Computed values

crystal & symmetry & functional & remark & formation energy [eV per atom] & measured \\
\hline
Au5Sn & R32 & DFT-LDA & doubtful: it includes the strain energy of another functional's geometry & -0.03 & formation enthalpy -34.8 kJ/mol (ζ′, hcp) \\